DFT results

[r²SCAN with semicore states] amorphous 1:3:2 indium-gallium-zinc oxide, O atom (bonded to 3 Ga at 1.86 to 1.93 Å), quenched structure 4, no defects (remark: such values missed their lab check; a learned potential made the glass): NQCC C_Q for ¹⁷O = 5.91 MHz
[LAK on r²SCAN geometries] amorphous In-Ga oxide (In:Ga = 3:1), O atom (bonded to 4 In; to 3 In without the defect; 3.73 Å from the defect) at an O vacancy holding one H (charge -1; as H on metal; the missing O was bonded to 2 In and 1 Ga; nearest metals In at 2.0 Å, In at 2.0 Å, In at 3.4 Å, In at 3.4 Å and In at 3.5 Å) (remark: such values missed their lab check; a learned potential made the glass; metals trap two of the electrons, and in HSE06 such forms are almost never as stable as charge +1): NQCC C_Q for ¹⁷O = -1.24 MHz
[HSE06 on r²SCAN geometries] amorphous 4:2:3 indium-gallium-zinc oxide, O atom (bonded to 2 In and 2 Zn; 3.44 Å from the defect) at an O vacancy (charge 0; the missing O was bonded to 1 In, 1 Ga and 1 Zn; nearest metals In at 1.4 Å, Zn at 1.9 Å, Zn at 2.7 Å, Ga at 3.1 Å and In at 3.4 Å) (remark: such values missed their lab check; a learned potential made the glass): NQCC C_Q for ¹⁷O = 1.42 MHz
[DFT-r2SCAN] amorphous oxide of Ga and Zn in the atomic ratio 1:1, O atom (bonded to 1 Ga and 3 Zn; 3.11 Å from the defect) at interstitial H (charge -1; as a hydroxyl; nearest metals Ga at 2.4 Å, Zn at 2.4 Å, Zn at 2.7 Å, Zn at 3.1 Å and Zn at 3.2 Å) (remark: such values missed their lab check; a learned potential made the glass; metals trap two of the electrons, and in HSE06 such forms are almost never as stable as charge +1; includes a lasting rearrangement of the glass): NQCC C_Q for ¹⁷O = -1.85 MHz, quadrupolar asymmetry parameter ηQ = 0.34